Computed values

Compound; Case; Functional; Remark; Result
zinc-blende gallium(III) phosphide; point defect Si_P, charge -1, atom: P with 4 Ga at 2.34 to 2.37 Å, 3.9 Å from the defect; r2SCAN ΔSCF; "such values missed their lab check, which had only other elements; one k-point can split like atoms by about 0.3 eV"; "P 2p core-electron binding energy shift (ΔCEBE) relative to the pristine lattice -0.34 eV; initial-state term of ΔE_B(P 2p) (defective minus perfect crystal) -0.33 eV; screening contribution to the P 2p binding-energy shift with respect to the pristine crystal -0.01 eV"
zircon-type hafnium orthosilicate; nearest-neighbor F_O–P_Si pair, charge 0, atom: P with 3 O at 1.57 to 1.59 Å and 1 Si at 2.33 Å, part of the defect; PBEsol ΔSCF on r2SCAN geometries; such values missed their lab check, which had only other elements; P 2p binding energy minus that of phosphorus substituting for silicon in charge state +1 -2.31 eV
ZB indium(III) phosphide; nearest-neighbor Si_In–V_In pair, charge -2, atom: P with 1 Si at 2.23 Å and 2 In at 2.58 Å, 2.2 Å from the defect; PBEsol ΔSCF on r2SCAN geometries; "such values missed their lab check, which had only other elements; one k-point can split like atoms by about 0.3 eV"; P 2p core-electron binding energy shift (ΔCEBE) relative to the pristine lattice -0.55 eV